r²SCAN+U (U by linear response) gives SrPd$_7$ClF$_{15}$ in R3, no. 146 (element: Pd) a band gap by r2SCAN+U, with its own U and no V of 3.20 eV.
r²SCAN+U (U by linear response) gives MnV$_2$Se$_3$ in P6$_3$/mmc, no. 194 (element: V) a band gap by r2SCAN+U, with its own U and no V of 3.00 eV.